| Compound | System | Functional | Remark | Result |
|---|---|---|---|---|
| V_O defect in the interface region of a-Al2O3 on a-InGaZn4O7 | d = 2.2 Å from interface 1 into a-InGaZn4O7, local coordination 4 × Zn | HISS | one site in one model; the glass itself may hold the carrier; a lower structure may be missing; the same calculation in HSE06 missed its lab check | thermodynamic charge-state transition energy (+2/0) measured from the valence band top of amorphous InGaZn4O7 2.55 eV |
| V_O + 2 H near the a-HfO2/a-InGaZn4O7 interface | 1.0 Å from interface 1 on the amorphous HfO2 side | TASK | one site in one model; the passivant doesn't stay bonded at the defect; the defect moves or rebonds away from this site; its depth differs with its charge; the same calculation in HSE06 missed its lab check | thermodynamic charge-state transition energy (+4/0) measured from the valence band top of amorphous InGaZn4O7 2.25 eV |